Calculated properties

PET-OMat-S (machine-learned potential) run on TaAu₂Pd [Pmmn, #59] finished: Voigt–Reuss–Hill shear modulus = 61.29 GPa, Hill-averaged Young's modulus = 165.8 GPa, νH = 0.353, longitudinal acoustic velocity (polycrystalline average) = 4.013 km s⁻¹, transverse elastic wave velocity in the polycrystal = 1.914 km s⁻¹, θD from elastic constants = 249.7 K
PET-OMat-S (machine-learned potential) run on Mg₂Pt₉Ir [P4/mmm, #123] finished: Voigt–Reuss–Hill shear modulus = 76.18 GPa, Hill-averaged Young's modulus = 203.1 GPa, elastic modulus C11 = 274.2 GPa, elastic modulus C12 = 176.3 GPa, elastic modulus C13 = 160.7 GPa, elastic modulus C33 = 278.4 GPa